Q: What does DFT (r2SCAN) give for C at the Σ9 (221)[1-10] symmetric tilt grain boundary in fcc Rh (most stable interstitial site, one solute atom per 0.87 nm²) (remark: this method missed its lab check)?
A: The solute binding energy relative to an interstitial site in bulk Rh, negative if bound is -0.65 eV.